{"compound": "one Ir atom on free-standing monolayer 1H-MoSe2 with a vacancy of one Mo and three of its Se neighbours (cut from the upper face)", "method": "HSE06+rVV10 on r2SCAN+rVV10 geometries", "remark": "the same calculation in r2SCAN+rVV10 missed its lab check; the top is a crossing of two electronic states", "ΔETS for atom permeation, referenced to the gas-phase atom [eV]": -7.33, "transition-state energy of through-layer migration, adatom on the pristine layer as reference [eV]": -4.53}
{"compound": "Al adatom on freestanding h-BN monolayer with a B vacancy, biaxially stretched by 2%", "method": "r2SCAN+rVV10", "remark": "this method missed its lab check; the saddle is unconfirmed", "ΔETS for atom permeation, referenced to the gas-phase atom [eV]": -11.44, "saddle-point energy for Al permeation through the sheet, relative to bulk Al [eV]": -7.71, "transition-state energy of through-layer migration, adatom on the pristine layer as reference [eV]": -11.11}
{"compound": "one Re atom on free-standing nanoporous graphene with a F-terminated one-ring pore (6 C atoms removed, 6 rim atoms each bonded to one F)", "method": "HSE06+rVV10 on r2SCAN+rVV10 geometries", "remark": "the same calculation in r2SCAN+rVV10 missed its lab check; a second code binds it more weakly", "ΔETS for atom permeation, referenced to the gas-phase atom [eV]": 0.89}
{"compound": "one Cu atom on a free-standing pristine HfS₂ monolayer with the octahedral 1T structure", "method": "RPBE on r2SCAN+rVV10 geometries", "remark": "the same calculation in r2SCAN+rVV10 missed its lab check; may not be converged", "ΔETS for atom permeation, referenced to the gas-phase atom [eV]": 0.63}